First-principles data

According to HISS, FeZnPO5 (P-1) has a calculated largest energy gap near the Fermi level of 4.461 eV, a calculated E_LUMO − E_HOMO of 4.461 eV and a max. atomic spin moment ms of 4.172 μB.

At the rev-vdW-DF2 level, the neutral Ba self-interstitial in PdSr3Ba (I4mm) (pure-element reservoirs, 25-atom supercell) (remark: doubtful: it includes the strain energy of another functional's geometry) shows a formation energy of 1.27 eV.

At the HISS level, the (101) surface of alpha-TeO2 (P41212) (4.1 Å film) shows an ionization potential of 6.91 eV.

At the DD-r2SCANH level, a neutral Mn vacancy in Cs2MnF2Cl4 (I4/mmm) (36-atom cell) (remark: doubtful: the cell's symmetry or starting geometry may have kept it from a lower structure) shows a calculated largest energy gap near the Fermi level of 1.047 eV.

At the r2SCAN meta-GGA level, the neutral B interstitial in NiY2Si3 (P6/mmm) (supercell of 24 atoms) shows a DOS near EF (about ±0.4 eV) of 0.330 states/eV per atom.

According to AM05, zirconium fluoride (ZrF4) (Ccce) (remark: doubtful) has a direction-averaged hole mass mh (harmonic mean) of 4.707 m_0.

At the r2SCAN+D3(BJ)-ATM level, Hf4ZrSe6Te4 (P3m1) shows a DOS near EF (about ±0.4 eV) of 0.171 states/eV per atom.

At the vdW-DF-cx level, Cu4Ge2SeSTe4 (Cm) shows a calculated electronic band gap of 0.00 eV.

At the r2SCAN meta-GGA level, a neutral Zn-on-Ga antisite defect in Ga2ZnCu9 (P4/mmm) (supercell of 48 atoms) shows a DOS near EF (about ±0.4 eV) of 0.279 states/eV per atom.

At the HISS level, the (001) face of rubidium triiodide (RbI3) (Pnma) (film thickness 14.7 Å) shows a calculated Eg (direct) of 3.288 eV.

According to HSE06 hybrid DFT, the (110) surface of BaIn3Bi2 (C2/m) (15.9 Å film) has a vacuum work function of 3.42 eV.

At the DFT-LDA level, Mo3GeSi5 (Imm2) (remark: doubtful: it includes the strain energy of another functional's geometry) shows a heat of formation of -0.46 eV atom⁻¹.

According to r2SCAN meta-GGA, a Zr substitutional on Hf in Cr3WHf2 (R-3m) (dopant: Zr, 6.25%) has a DOS near EF (about ±0.4 eV) of 0.611 states/eV per atom.

According to r2SCAN meta-GGA, Cr5MgS8 (I-4m2) has a DOS near EF (about ±0.4 eV) of 0.284 states/eV per atom, a DOS spin polarization near EF of 100 % and a max. atomic spin moment ms of 3.455 μB.

At the HSE06 hybrid DFT level, Cd3MgAsSe2I (P1) shows a heat of formation of -0.71 eV atom⁻¹.

At the r2SCAN meta-GGA level, the neutral H self-interstitial in RaHN (I4mm) (supercell of 24 atoms) shows a largest host-atom relaxation distance of 0.161 Å.

At the rVV10 level, a neutral S vacancy (6-fold site) in Zr5P2S4 (R-3m) (33-atom cell, from the pure elements) shows a formation energy of 4.57 eV.

According to HISS, an atomically thin sheet of SnGeO3 (R-3) (1-layer) has a calculated Eg (direct) of 5.352 eV and a direction-averaged hole mass mh (harmonic mean) of 1.264 m_0.

At the HSE06 hybrid DFT level, a neutral Au-on-Rh antisite defect in Bi4Au2Rh (C2/m) (supercell of 28 atoms) shows a DOS near EF (about ±0.4 eV) of 0.396 states/eV per atom.

According to HSE06 hybrid DFT, a neutral vacancy on the S sublattice in Hg4S2SeTe (I-42m) (supercell of 32 atoms) has a calculated largest energy gap near the Fermi level of 0.861 eV and a calculated E_LUMO − E_HOMO of 0.861 eV.

At the DFT-LDA level, LaH2I (P-3m1) shows an atomic volume of 19.4 Å^3/atom.

At the r2SCAN+D3(BJ) level, a neutral vacancy on the As sublattice (next to 3 Hf and 3 Sr) in Hf3SrAs4 (P6_3/mmc) (supercell of 48 atoms) shows a DOS near EF (about ±0.4 eV) of 0.348 states/eV per atom.

According to DFT (PBEsol), the (100) surface of LaRhSiN (P4/nmm) (5.9 Å film) has a vacuum work function of 3.51 eV.

At the r2SCAN meta-GGA level, a Sr substitutional on K in HgKRbTe (F-43m) (1 of 8 replaced) (remark: doubtful) shows an energy of substitution of 0.18 eV.